{"compound": "SiH₃SiH₂* on Ru(0001) at an acac precoverage of 1.9 nm⁻²", "system": "1.59 nm² cell, acac: acetylacetonate", "method": "rev-vdW-DF2", "remark": "an adsorbate has partly split; an adsorbed state may be short-lived", "shortest Si–Ru bond length between adsorbate and surface [Å]": 2.34, "shortest H–Ru bond length between adsorbate and surface [Å]": 1.69, "length of the longest Si-H bond within the adsorbed species [Å]": 1.83, "intramolecular Si–Si bond length of the adsorbed species [Å]": 2.88}